First-principles data

## Ga3Y6Mg2Si (space group I4mm, tetragonal)
SCAN results
density of states within about 0.4 eV of the Fermi level: 0.630 states/eV per atom

## CaCdCu4O6 (space group Pmm2), +3% biaxial strain in the (100) plane
DFT (LDA) results
density of states within about 0.4 eV of the Fermi level: 0.296 states/eV per atom